r²SCAN+D3(BJ) predicts that sulfur-site bromine (site 2 of 8) in molybdenum vanadium tin sulfide (MoVSn2S8) in P3m1 (1/32 substitution) has a density of states within about 0.4 eV of the Fermi level of 0.173 states/eV per atom, a net spin moment of the cell of 4.344 μB and a largest spin moment on one atom of 1.211 μB.
WC gives the (100) surface of Ba4LaO5 in I4 (8.5 Å film) (remark: doubtful: it includes the strain energy of another functional's geometry) a surface energy of 0.90 J/m2.
DFT-LDA gives the (001) face of rock-salt silver chloride in Fm-3m (thickness t = 13.6 Å) an electron affinity of 5.04 eV. In the lab, AgCl (Fm-3m) shows an electron affinity of 3 eV.
PET-OMat-S (machine-learned potential) predicts that the Pt-Ni-Cu-Al compound Pt2Ni3Cu2Al7 in Amm2 has an elastic Debye temperature of 364.7 K.
DFT-LDA gives a neutral cadmium antisite on the tellurium site in wurtzite cadmium telluride in P6_3mc (Te-rich limit, 36-atom supercell) (remark: doubtful: it includes the strain energy of another functional's geometry) a defect formation energy of 3.70 eV.
DFT (PBEsol) predicts that the Mo-Pt compound MoPt7 in I4/mmm has a density of states within about 0.4 eV of the Fermi level of 1.117 states/eV per atom.
DFT (PBEsol) gives the (110) face of Ta-Al compound Ta4Al5 in I4/mmm (thickness t = 12.5 Å) a work function of 4.61 eV.
vdW-DF predicts that the (0001) face of strontium manganese nitride (Sr3MnN3) in P6_3/m (thickness t = 7.8 Å) has a density of states within about 0.2 eV of the Fermi level of 0.563 states/eV per atom, a spin polarisation near the Fermi level of 59.36 % and a largest spin moment on one atom of 1.293 μB.
PET-OMat-S+D3(BJ) (machine-learned potential) gives sodium platinum iodide (Na2PtI6) in R-3 a bulk modulus of 18 GPa.
DFT (r2SCAN) gives niobium-site manganese in Nb-Au compound NbAu2 in P6/mmm (1/9 substitution) a density of states within about 0.4 eV of the Fermi level of 0.363 states/eV per atom, a spin polarisation near the Fermi level of 7.96 % and a largest spin moment on one atom of 4.336 μB.
PET-MAD-S 1.6 (machine-learned potential) gives tantalum-site niobium (site 1 of 2) in Ta-Ir compound TaIr3 in R-3m (1/12 substitution) a substitution energy of 0.27 eV.
r²SCAN+SOC predicts that the (110) face of barium gallium silicide (BaGa2Si2) in Cmcm (thickness t = 11.9 Å) has a work function of 2.98 eV.
hybrid DFT (HSE06) predicts that potassium tantalum niobium oxide (K4Ta3NbO12) in Im-3m has a calculated widest gap near the Fermi level of 3.292 eV and a calculated gap between filled and empty levels of 3.292 eV.
DFT (PBEsol) gives the (100) surface of NdB3O6 in C2/c (7.9 Å film) a surface energy of 1.23 J/m2.
mBEEF gives hafnium-site manganese (site 1 of 3) in hafnium tantalum carbide (HfTaC2) in P3m1 (1/9 substitution) (remark: doubtful: it includes the strain energy of another functional's geometry) a substitution energy of 4.36 eV.
DFT (r2SCAN) predicts that Sc4AsSe3 in Cmmm has a volume of 20.6 Å³/atom.